According to AM05, InAu$_5$ (space group No. 10) (remark: doubtful: it includes the strain energy of another functional's geometry) has an enthalpy of formation of -0.08 eV atom⁻¹.

At the GGA-PBEsol level, Mg$_4$RbPAs$_2$ (space group No. 123) shows an enthalpy of formation of -0.63 eV atom⁻¹.

At the DFT-LDA level, InFe$_5$ (space group No. 164) shows an enthalpy of formation of 0.12 eV atom⁻¹.

At the PET-OMat-S (machine-learned potential) level, ordered Na$_{0.5}$Li$_{0.5}$CaI$_3$ (space group No. 146) shows an enthalpy of formation of -1.57 eV atom⁻¹.

At the RPA@r2SCAN level, SnAgRhHf (space group No. 216) shows an enthalpy of formation of -0.42 eV atom⁻¹.

According to SCAN, TiGeO$_4$ (space group No. 115) (remark: doubtful: it includes the strain energy of another functional's geometry) has an enthalpy of formation of -2.43 eV atom⁻¹.

At the r2SCAN+D3(BJ) level, Ti6PdSn (space group P3) shows an enthalpy of formation of -0.38 eV atom⁻¹.

At the DFT-LDA level, Ga$_2$Os$_2$LaC (space group No. 123) shows an enthalpy of formation of -0.30 eV atom⁻¹.

At the DFT-LDA level, AlGa$_3$NP$_3$ (space group No. 160) (remark: doubtful: it includes the strain energy of another functional's geometry) shows an enthalpy of formation of -0.36 eV atom⁻¹.

At the HSE level, Ga$_2$ZnRh$_2$La$_3$ (space group No. 46) (remark: doubtful: it includes the strain energy of another functional's geometry) shows an enthalpy of formation of -0.69 eV atom⁻¹.

According to HSE, ordered ReSSe$_{0.5}$Te$_{0.5}$ (space group No. 6) (remark: doubtful: it includes the strain energy of another functional's geometry) has an enthalpy of formation of -0.29 eV atom⁻¹.

According to GGA-PBEsol, CoIr2Pd3 (space group R32) has an enthalpy of formation of 0.16 eV atom⁻¹.

According to GGA-PBEsol, TaBaO$_2$ (space group No. 12) (remark: doubtful: it relaxed to a cell whose proportions differ from the given one's by over 8%) has an enthalpy of formation of -1.94 eV atom⁻¹.

According to r²SCAN, Co$_2$Zr$_2$GeSb (space group No. 122) has an enthalpy of formation of -0.63 eV atom⁻¹.

At the rVV10 level, stannic selenide (space group No. 205) shows an enthalpy of formation of -0.26 eV atom⁻¹. In the lab, SnSe2 (P-3m1) shows a formation enthalpy of -0.4308 eV/atom (298 K).

According to revTPSS, Al$_4$CuRu (space group No. 12) (remark: doubtful: it includes the strain energy of another functional's geometry) has an enthalpy of formation of -0.35 eV atom⁻¹.